r²SCAN+rVV10 predicts that the etch step (*Si)2(*SiF)SiF + HF(g) → (*Si)(*SiF)SiF2 + *SiH (HF breaking the Si-Si back bond; doped with As; As in place of a subsurface Si, two bonds from the site) on F-Si(100) surface (2×1, 1 F on each dimer atom) (1.18 nm² cell) (remark: not checked against measurements; a state is metallic, and so sensitive to the k-mesh) has an initial-state adsorption energy Ead (negative for binding) of -0.45 eV.